Computed values

Compound; Symmetry; System; Theory; Result
As3In5S3; Pmm2, orthorhombic; -; r2SCAN+rVV10; "shear modulus μ 15 GPa; Young's modulus E 39 GPa"
NdRhIn2 intermetallic; Cmcm, orthorhombic; (170) surface; DFT-r2SCAN; E_surf 1.00 J/m²
RbCu4S3 (rubidium copper sulfide); P4/mmm, tetragonal; -; DFT-r2SCAN; formation energy from the elements -0.52 eV per atom
C2SiV5; I4/mcm, tetragonal; -; DFT-r2SCAN; formation energy from the elements -0.61 eV per atom